First-principles data

| crystal | space group | case | theory | result |
|---|---|---|---|---|
| MnGeCl4 | C2/m | neutral H interstitial, 36-atom cell | HSE06 | calculated max. energy gap near EF 3.960 eV; calculated HOMO-LUMO energy gap ΔEHL 0.141 eV; net spin magnetisation per cell 29 μ_B; max. atomic spin moment ms 4.562 μ_B |
| L12 TiPd₃ | - | ruthenium on the titanium site, 1 in 8 | r²SCAN | lattice parameter along the a axis 3.902 Å; average of the 12 shortest interatomic distances from the doping site 2.780 Å; volumetric strain based on volume per atom 0.271 % |
| ordered Sr₀.₇₅Ca₀.₂₅Al₂ | Cm | neutral aluminum vacancy (site 2 of 4), 36-atom cell | r2SCAN-L | density of states within about 0.4 eV of the Fermi energy 0.495 states/eV per atom |
| Zr₂PdPt₃Si₄ | C222 | - | r²SCAN | formation energy from the elements -0.87 eV atom⁻¹ |
| Nb₂Tl₅S₄Br₉ | C2/m | cadmium on the thallium site (6-fold site), 1 in 10 | r²SCAN | lattice parameter along the a axis 12.14 Å; b-axis length 16.50 Å; c-axis lattice parameter 7.312 Å; average of the 6 shortest interatomic distances from the doping site 2.863 Å; volumetric strain based on volume per atom -2.123 % |
| K4MgCdSn2 | P-6m2 | (11-20) surface, 13.0 Å film | r²SCAN | surface energy 0.37 J m-2 |
| Tl5BiSe4 | C2/m | (010) surface, 8.6 Å film | HSE06 | electron affinity χ 3.38 eV |
| ordered WS₁.₅Te₀.₅ | - | bismuth on the tungsten site (next to 5 S and 1 Te) in a sheet, 1 in 12 | r2SCAN+D3(BJ) | net spin magnetisation per cell 1 μ_B; max. atomic spin moment ms 0.241 μ_B |